DFT results

formula  space group  system  functional  surface energy per unit area [J m-2]
Ba4TiIr2O12  R-3m  (0001) surface  r²SCAN  0.45
Zr4CoPd4Sn4(110) slab  P-43m, #215  -  r²SCAN  1.64
Ta5Ni6Sn6(001) slab  Cm, #8  no spin  r²SCAN  1.78
AsS2  P21  (11-1) surface  r²SCAN+rVV10  0.23